Within optB88-vdW//rev-vdW-DF2, the elementary step MoBr4(ads) + SiH3(ads) → MoBr3(ads) + SiH3Br(ads) on Si-terminated hexagonal MoSi2(10-11) (remark: this method puts whole depositions too far uphill; the surface itself rearranges) is found to have a reaction energy (each species adsorbed separately) of 0.35 eV.
CH3NC(CH3)(O)NCH2(ads) → CH3NC(CH3)O(ads) + CH2N(ads) on Co(0001) was studied in RPBE//rev-vdW-DF2 (remark: not checked against measurements), where its reaction energy (each species adsorbed separately) equals -1.64 eV.